Computed values

With PBEsol, we obtain for In_Ti (site 1 of 2) in ZrTi3O8 in C222 (1 out of 9) a length of lattice vector a of 5.456 Å, a b of 10.04 Å, a unit-cell edge length c of 5.417 Å, a ⟨dNN⟩ (dopant site, 6-fold coordination) of 2.149 Å and an atomic volume change ΔΩ/Ω0 of 2.557 %.

Calculations on the (10-10) surface of hcp Ru in P63/mmc (9.3 Å film) with PW91 yield a density of electronic states g(E) within roughly 0.2 eV on either side of the Fermi level of 1.240 states/eV per atom.

With PBE, we obtain for Ca12Bi2PSb3O3 in Fmm2 (remark: doubtful: it includes the strain energy of another functional's geometry) a formation energy per atom of -1.58 eV atom⁻¹.

Calculations on GaInN2 in R-3m with PET-OMat-S+D3(BJ) (machine-learned potential) yield a V/N of 11.1 Å^3/atom.

Calculations on FeNiB in Ima2 with PBEsol yield a formation energy per atom of -0.30 eV atom⁻¹.

Calculations on the trirutile-type magnesium tantalate(001) surface (18.4 Å thin film) with HSE06@PBE yield an ionization energy of 8.74 eV.

Calculations on the PtCu2(100) surface in I4/mmm (6.9 Å thin film) with PBEsol yield a workfunction of 4.69 eV.

Calculations on the PdNiSi2(100) surface in Pmn2_1 (8.5 Å thin film) with PBEsol (remark: doubtful: it includes the strain energy of another functional's geometry) yield a surface formation energy of 1.75 J/m².

Calculations on HfSnC2 in P-4m2 with PET-OMat-S (machine-learned potential) yield a frequency of the highest optical mode at Γ in the computed cell of 669.7 cm⁻¹ and an energy relative to the composition-weighted average of HfC and SnC in their F-43m forms of 101.4 meV per atom.

With PBEsol, we obtain for AlIn3C2O2 in P3m1 a density of electronic states g(E) within roughly 0.4 eV on either side of the Fermi level of 0.172 states/eV per atom.

Measurements on Al0.25Ga0.25In0.5P (alloy, F-43m) find a band gap of 2.25 eV (disordered alloy, at direct-indirect crossover composition). With PBE0, we obtain for In2AlGaP4 in Cm a theoretical band gap Eg of 2.61 eV.

Calculations on the (11-20) surface of MgCdS2 in P3m1 (8.1 Å film) with PBEsol yield an ionization energy of 6.36 eV.